At the DFT-PBEsol level, Zn3BeS2Se2 (space group R3m) shows a lowest optical phonon frequency at Γ (imaginary shown as negative) of 46.00 cm-1.

At the MACE-MPA-0 (machine-learned potential) level, the Ti-Nb-Ru-Co compound Ti3NbRu3Co (space group Amm2) shows a lowest optical phonon frequency at Γ (imaginary shown as negative) of 102.6 cm-1.